First-principles data

[DFT (r2SCAN)] SrCoOS (No. 186): largest atomic moment = 2.19 μB, magnetisation = 0.00 T, lead of parallel spins over the best other order = -18 meV per magnetic atom
[LAK] Ba2ZnP2 (No. 72): volume = 29.5 Å³ per atom
[r2SCAN+rVV10] ZrVCrTl (No. 216): volume = 18.2 Å³ per atom
[r2SCAN+rVV10] NaH2AsO4 (No. 9): density = 3.26 g/cm³, energy above competing phases = 1 meV/atom, cohesive energy = 3.99 eV/atom